1. TmCr5Ga7 in Imm2: GGA-PBE lattice constant a 5.080 angstrom, cell length b 8.711 angstrom, lattice parameter c 8.800 angstrom
2. δ-MoN in No. 186, (0001) in-plane biaxial strain of -2%: LDA lattice constant a 5.547 angstrom, lattice parameter c 5.669 angstrom, density 9.669 g/cc, average distance from each atom to its closest neighbor 2.118 angstrom, shortest Mo–neighbor distance in the first coordination shell 2.106 angstrom, maximum distance from Mo to its first-shell neighbors 2.173 angstrom [experiment: unstrained MoN (hexagonal): density = 9.18 g/cm³ (theoretical (full) density); unstrained MoN (hexagonal, P63mc): a = 5.725, c = 5.608 Å (superstructure cell with doubled axes)]
3. Al5P3As2 in R3m, -1% uniaxial strain along [0001]: GGA-PBE lattice constant a 3.964 angstrom, lattice parameter c 47.97 angstrom, density 2.882 g/cc, average distance from each atom to its closest neighbor 2.398 angstrom, shortest As–neighbor distance in the first coordination shell 2.442 angstrom, maximum distance from As to its first-shell neighbors 2.462 angstrom
4. KNaTa2S6 in No. 123, at p = 8 GPa: GGA-PBEsol lattice constant a 4.676 angstrom, lattice parameter c 9.348 angstrom, density 5.007 g/cc, average distance from each atom to its closest neighbor 2.528 angstrom, shortest Ta–neighbor distance in the first coordination shell 2.330 angstrom, maximum distance from Ta to its first-shell neighbors 2.344 angstrom